Task: estimate the transition-state theory on optB88-vdW//r2SCAN+rVV10 result for the reaction Ru(tmm)(CO)3 → Ru(tmm)(CO)2* + CO (Ru(tmm)(CO)3 = tricarbonyl(trimethylenemethane)ruthenium) at a full inhibitor layer of (dimethylamino)trimethylsilane (bound by SiMe3(NMe2) + H* → SiC3H9* + C2H7N; 2.5 per nm²) on disordered RuO2 layer on Ru(0001), with 3.8 OH per nm² (a model of ruthenium's native oxide) (1.57 nm² cell, gas at 10 Pa) (remark: not checked against measurements; a surface atom is drawn up, over an unknown barrier; from a constrained structure, not a true saddle; its electronic state is in doubt; one patch of a glass that a learned potential made; the true top may be higher; with estimated vibrations).
Answer: log10(r_net / s⁻¹) per site at 350 °C, competing reactions neglected -12.9

Q: What does transition-state theory on r2SCAN+rVV10 give for the reaction RuCp2 → C10H9Ru* + H* (by C-H scission; RuCp2 = bis(cyclopentadienyl)ruthenium) on clean (100) surface of TiC (supercell area 1.21 nm², p_gas = 10 Pa) (remark: this method missed its lab check on sticking probabilities; the product can fall back, so it assumes a further step that takes 1 s)?
A: The log10(r_net / s⁻¹) per site at 150 °C, competing reactions neglected is -2.5, the log10(r_net / s⁻¹) per site at 250 °C, competing reactions neglected is -2.0, the log10(r_net / s⁻¹) per site at 350 °C, competing reactions neglected is -1.7 and the log10(r_net / s⁻¹) per site at 450 °C, competing reactions neglected is -2.8.

Task: estimate the transition-state theory on optB88-vdW//r2SCAN+rVV10 result for the reaction O-H* + Ru(dmbd)(CO)3 → O-Ru(CO)3(dmbd·H)* (Ru(dmbd)(CO)3 = tricarbonyl(2,3-dimethylbutadiene)ruthenium) on amorphous Si₂N₂O (1.7 NH₂/nm², 3.4 OH/nm², 3.4 NH/nm²) (supercell area 1.18 nm², p_gas = 10 Pa) (remark: r2SCAN+rVV10 missed its lab check on sticking probabilities; its edge-sharing tetrahedra may be unusually reactive; one patch of a glass that a learned potential made; the product can fall back, so it assumes a further step that takes 1 s; the slab has a lower form; with estimated vibrations).
Answer: log10(r_net / s⁻¹) per site at 150 °C, competing reactions neglected -15.3, log10(r_net / s⁻¹) per site at 250 °C, competing reactions neglected -12.7, log10(r_net / s⁻¹) per site at 350 °C, competing reactions neglected -11.0 and log10(r_net / s⁻¹) per site at 450 °C, competing reactions neglected -10.9

Q: What does transition-state theory on HSE06-D3(BJ)//r2SCAN+rVV10 give for the reaction O-H* + HfCl4 → O-HfCl3* + HCl at a full inhibitor layer of 1,2,4-triazole (bound by triazole + OH* → C2H2N3* + H2O; 4.2 per nm²), less one molecule per cell, on amorphous HfO₂ with 6.7×10¹⁴ OH/cm² (supercell area 1.19 nm², p_gas = 10 Pa) (remark: not checked against measurements; an unconfirmed saddle; one patch of a glass that a learned potential made; other bonds change too; with estimated vibrations)?
A: The log10(r_net / s⁻¹) per site at 150 °C, competing reactions neglected is -1.7, the log10(r_net / s⁻¹) per site at 250 °C, competing reactions neglected is 1.1 and the log10(r_net / s⁻¹) per site at 350 °C, competing reactions neglected is 1.7.